Calculations on SnH⁻ formation through loss of neutral CF3 in DEA to gaseous SnH(CF3) with CCSD(T)//ωB97X-D3(BJ) (remark: not checked against measurements) yield a thermochemical threshold E_th(0 K) of 1.21 eV.
Calculations on CH3CCH2 on a C54 TiSi2(131) surface terminated by both Si and Ti atoms (indexed with a < b < c) with r²SCAN+rVV10//rev-vdW-DF2 (remark: the same calculation in rev-vdW-DF2 missed its lab check) yield an E_form using CH4 gas and H2 gas as references of 2.15 eV.
Calculations on an In atom (neighbours O at 2.05, 2.30, 2.33 and 2.35 Å; nearest metal In at 3.22 Å; 2.09 Å from the defect) with the most spin in its sphere at an O vacancy (charge +1; the missing O was bonded to 3 In; nearest metals In at 2.1 Å, In at 2.3 Å, In at 2.4 Å, Ga at 3.6 Å and Zn at 3.7 Å) in InGaZnO4 in a low-density amorphous state at 5.53 g/cm³ with HSE06 on r²SCAN geometries (remark: not checked against measurements; a learned potential made the glass; this method's Ga and In couplings were 30 to 70% too small in two measured radicals; the isotropic part lacks core polarization; this form is never the stable one in HSE06) yield an isotropic hyperfine interaction with the indium-115 nucleus of 5470 MHz, a ¹¹⁵In hyperfine interaction along the principal axis of weakest coupling of 5405 MHz, an A_mid(¹¹⁵In) (hyperfine principal value of intermediate magnitude) of 5410 MHz and a ¹¹⁵In hyperfine interaction along the principal axis of strongest coupling of 5595 MHz.
Calculations on decomposition of adsorbed CHNH2 to adsorbed NH2 and adsorbed CH on Al/Rh-terminated RhAl(110) with harmonic transition-state theory on r²SCAN+rVV10//rev-vdW-DF2 (remark: the same calculation in rev-vdW-DF2 missed its lab check on barriers) yield a 200 °C forward rate constant, log10(k/s⁻¹) of 3.1, a 300 °C forward rate constant, log10(k/s⁻¹) of 4.8, a 400 °C forward rate constant, log10(k/s⁻¹) of 6.0 and a log10 k_b (s⁻¹ per site, unit coverages) at 300 °C of 4.5.
With HSE06//r²SCAN+rVV10, we obtain for the reaction 1/2 H2(g) → H(surface) on clean (2×2) adatom-reconstructed Si(111) surface, with rest atoms, after uptake of 2.6 H atoms/nm² (in-plane supercell area: 1.53 nm2) (remark: r2SCAN+rVV10 missed its lab check on metals; a rebuilt layer, which a real surface needn't reach) an average reaction energy from zero to this coverage of -1.12 eV and a coverage-averaged reaction energy, 1.3 nm⁻² → this coverage of -1.25 eV.
With r²SCAN + Landauer transport, we obtain for the bcc Mo(110) / 12.5 N atoms per nm² / bcc Mo(110) junction (listed from the bottom up, close-packed rows parallel) (remark: this method missed its lab check on sharp joins of pure metals; an idealized interface) an ASR (area-specific resistance) of 1.26 fΩ m², a mean reflection coefficient for electrons of 59.4 % and a ballistic Landauer conductance per unit area of 0.4705 ×10¹⁵ S/m².
Calculations on the gas-phase dissociative ionization e⁻ + RuCpCl(CO)2 → RuCpCl(CO) + CO⁺ + 2 e⁻ with ωB97M-V//ωB97X-D3(BJ) (remark: not checked against measurements) yield a thermochemical threshold E_th(0 K) of 15.66 eV.
With HSE06 on r²SCAN+rVV10 geometries, we obtain for As-doped 2H-MoSe2 (P63/mmc, 6.25% of Se sites substituted, 2.0×10²¹ cm⁻³) (layered crystal in bulk form, neutral dopant superlattice, r2SCAN+rVV10 cell parameters of the undoped host, SOC excluded) (remark: this method missed its lab check) a theoretical E_g(doped) − E_g(undoped), taken between host-like band edges of -0.316 eV.
Calculations on the reaction MoO2Cl2 → MoO2Cl* + Cl* on Ru(0001) at full monolayer H* coverage on fcc sites (1.01 nm² supercell, gas pressure 10 Pa) with transition-state theory on r²SCAN+rVV10 (remark: this method missed its lab check on sticking probabilities; a lower path may exist; another reaction may be faster) yield an Arrhenius activation energy for reaction from the adsorbed state (250 °C) of 0.94 eV, a log10 of the prefactor of the reaction from the adsorbed state in s⁻¹ at 250 °C of 12.1, a log k (base 10, k in s⁻¹) for the surface reaction from the adsorbed state at 250 °C of 3.0, a common logarithm of the rate coefficient for the reverse process (per second) at 250 °C of 4.8 and a log10(forward TOF / s⁻¹) at 250 °C, without the back reaction of -5.4.
Calculations on the reaction Si2H5* → SiH* + SiH4(g) (elimination from an adsorbed fragment; the group's SiH3 leaves with one of its own H atoms) at the two atoms of one dimer (Ge-Si2H5 and Ge-H) on otherwise H-covered Ge(001) with a (2×1) reconstruction (2.56 nm² simulation cell) with ωB97M-V//r²SCAN+rVV10 with a CCSD(T) cluster correction (remark: not checked against measurements) yield a ΔE_rxn (separated products) of 1.99 eV, an E_rxn, adsorbed final state, no desorption of 1.67 eV and an energy of desorption of the gaseous product of 0.32 eV.
With HSE06-D3(BJ)//r²SCAN+rVV10, we obtain for the reaction C2F3O2* + H* → CF3COOH at a full inhibitor layer of CF3COOH (bound by CF3COOH + OH* → C2O2F3* + H2O; 3.4 per nm²) on amorphous SiO2 surface with an OH density of 4.1 nm⁻² (1.45 nm² periodic slab model) (remark: r2SCAN+rVV10 missed its lab check on layers' densities and losses; one patch of a glass that a learned potential made; the slab has a lower form) a reaction energy with products at infinite separation of 1.39 eV.
With HSE06 on r²SCAN+rVV10 geometries, we obtain for planar-constrained hexagonal h-ZnO with 16.7% of the cations replaced by Mg (Zn40Mg8O48 SQS supercell, one configuration, coherent with wurtzite (0001) at -1% biaxial strain) (remark: this method missed its lab check) a theoretical electronic band gap (counting any defect levels) of 3.32 eV.
Calculations on the gas-phase reaction In(NEtMe)3 → In(NHMe)(NEtMe)2 + C2H4 with PBE0-D3(BJ) (remark: not checked against measurements) yield a one-step activation enthalpy at 298 K of 245.7 kJ/mol and a one-step activation entropy at 298 K and 1 bar of -3 J/(mol K).
With RPBE on r²SCAN geometries, we obtain for an Ti atom occupying an Ta site in amorphous Ta4N5 (site average) (remark: not checked against measurements; a learned potential made the glass; some hops don't start from their lowest state; sites were chosen for an easy hop of the host's atom) a defect-pair binding energy with a neighbouring V_Ta (positive: attractive, negative: repulsive) of -0.16 eV, a migration barrier into a neighboring Ta vacancy of 0.72 eV and a vacancy-hop activation energy relative to Ta self-diffusion (migration barrier difference minus binding energy) of -0.26 eV.
With scalar-relativistic LDA, we obtain for an isolated pair of neutral Xe atoms (lowest electronic state found, relative to the separate atoms) (remark: the same calculation in r2SCAN missed its lab check on noble gases' repulsion below 80 eV) an interaction energy at a separation of 2.4 Å of 5.070 eV, an interaction energy at a separation of 2.6 Å of 2.747 eV, an interaction energy at a separation of 2.8 Å of 1.430 eV, an interaction energy at a separation of 3 Å of 0.699 eV, an interaction energy at a separation of 3.25 Å of 0.244 eV and an interaction energy at a separation of 3.5 Å of 0.050 eV.
Calculations on a Zn atom (with a share of the trapped electrons; neighbours O at 1.96, 2.05 and 2.18 Å; nearest metal Zn at 2.57 Å; 1.5 Å from the defect) at an O vacancy (charge 0; the missing O was bonded to 1 In and 3 Zn; nearest metals Zn at 1.5 Å, Zn at 1.7 Å, In at 1.9 Å, Zn at 2.5 Å and Zn at 3.6 Å) in In-Ga-Zn oxide (amorphous, 1:1:4 metal atomic ratio) with LAK ΔSCF on r²SCAN geometries (remark: not checked against measurements; a learned potential made the glass) yield a Zn 2p binding energy relative to the average for zinc in the defect-free film of 0.09 eV.
Calculations on SiC [P63mc] (polytype 4H, laterally constrained uniaxial deformation normal to (10-10)) with r²SCAN yield a volumetric strain at a tensile strain of 16.8% of 16.8 %, a volumetric strain at a tensile strain of 18% of 18.0 %, a volumetric strain at a tensile strain of 19.5% of 19.5 % and a volumetric strain at a tensile strain of 21% of 21.0 %.
With HSE06 on r²SCAN geometries, we obtain for an O atom (bonded to 2 In and 2 Ga; 3.84 Å from the defect) at an O vacancy holding one H (charge -1; as H on metal; the missing O was bonded to 1 In and 2 Ga; nearest metals Ga at 1.8 Å, Ga at 1.8 Å, In at 2.1 Å, Ga at 3.6 Å and Ga at 3.6 Å) in amorphous In-Ga-Zn oxide (In:Ga:Zn = 2:3:1) (remark: such values missed their lab check; a learned potential made the glass; it may ionize in a larger cell; metals trap two of the electrons, and in HSE06 such forms are almost never as stable as charge +1) a ¹⁷O C_Q of -2.29 MHz.
With r²SCAN+rVV10, we obtain for the non-polar Pbcn phase of HfO2 with 3.12% of the cations replaced by Ca and 1.56% of the O sites vacant for charge compensation (fully relaxed Hf31CaO63 supercell, one special quasi-random structure) a volume per cation site of 36.42 Å³.
With r²SCAN-D4/SMD//B3LYP-D4, we obtain for the cleavage of the Si–N bond in the silicon nitride model cluster Si(NH2)2F-NHSiH3 by aqueous OH⁻ in the presence of N(CH3)4⁺ (extra explicit H2O: 3, etchant: 1 mol/L, preassociated, mechanism: associative) (remark: this method missed its lab check; in ωB97M-V/SMD it lies below a neighboring minimum, so is no barrier from that side) a Gibbs free energy of TS3 (Si-N bond cleavage) relative to the separated reactants at 25 °C of 17.7 kJ/mol.
Calculations on a Si atom (bonded to 1 H at 1.47 Å and 3 N at 1.69 to 1.74 Å; 5.1 Å into the amorphous Si3N4 from the interface at the N face (000-1) of GaN) in a stack of Si3N4/GaN (polar faces) with PBEsol ΔSCF on HSE06 geometries (remark: atoms' shifts narrowly missed their lab check; one small model of the interface; the frozen core made Si's shifts 12% too large in test molecules) yield a Si 2p CLS vs. mean BE inside a-Si3N4 of -0.66 eV, a Si 2p XPS shift (initial-state part, referenced to the average peak position inside the amorphous Si3N4 film) of -0.72 eV and a core-hole screening contribution to the Si 2p shift with respect to the average line in the interior of the amorphous Si3N4 of 0.06 eV.
With DD-PBE0 on HSE06 geometries, we obtain for the V_N–O_N complex in beta-Si3N4 (charge +1, spin 1/2, on the N site with 3 Si at a mean 1.73 Å and the N site with 3 Si at a mean 1.74 Å, about Cs symmetry, nucleus: N with 3 Si at 1.71 to 1.75 Å, 3.6 Å from the atom with the most spin, mean of 2 alike) (remark: this charge is never the stable one) a ¹⁴N isotropic hyperfine coupling constant of 7.68 MHz, an axial part b of the ¹⁴N hyperfine interaction (A∥ = a_iso + 2b) of 1.22 MHz, a ¹⁴N NQCC of -2.32 MHz and a net unpaired spin inside the atomic Voronoi polyhedron of 0.022 electrons.
Calculations on Y in place of Zr paired with a vacancy of O at the 180° domain wall on (100) in polar orthorhombic (Pca21) ZrO2 (with the tetragonal pattern kept and the polar layers in register, charge +1, defect at (0, 0, 0) and (0.25, -0.25, 0.25) of the non-polar parent's cell, 3-fold O site, one defect per 51 Å² of wall) with HSE06 on r²SCAN+rVV10 geometries (remark: not checked against measurements; the defect changes its form as the wall passes; a layer can be half reversed, so the wall's places are only nominal; the wall slides freely from some places; the fixed cell favours places midway through a step; the wall is held partway through a step, so it depends on the defects' spacing; uncorrected for its images' field, which can attract the wall) yield a defect–domain-wall binding energy (positive = attractive) of 0.404 eV.
With harmonic transition-state theory on rev-vdW-DF2, we obtain for Mo(NH3)F6_ads → MoF6_ads + NH3_ads on Mo2N(001) (β phase, Mo/N surface termination) (remark: this method missed its lab check on barriers) a 200 °C forward rate constant, log10(k/s⁻¹) of 4.4, a 300 °C forward rate constant, log10(k/s⁻¹) of 6.2 and a 400 °C forward rate constant, log10(k/s⁻¹) of 7.4.